Computed values

Within r²SCAN+U+rVV10, RbNiMoCl6 [No. 17] is found to have a theoretical density of 3.01 g cm⁻³ and a decomposition energy (negative if stable) of 80 meV/atom.

BaCaSiO4 [No. 156] was studied in PBE, where its theoretical density equals 4.27 g cm⁻³, its decomposition energy (negative if stable) equals 47 meV/atom and its cohesive energy of the solid equals 5.95 eV atom⁻¹.

Experiment gives LuCuSe2 (trigonal, P-3) a density of 7.35 g/cm³ (X-ray). Within r²SCAN+D4, LuCuSe2 [No. 14] is found to have a theoretical density of 8.19 g cm⁻³ and a decomposition energy (negative if stable) of 51 meV/atom.

Within PBE, Ti5Cu7B8 [No. 47] is found to have a theoretical density of 6.25 g cm⁻³, a decomposition energy (negative if stable) of 34 meV/atom, a cohesive energy of the solid of 5.68 eV atom⁻¹ and a DOS at the Fermi level of 0.32 per eV per atom.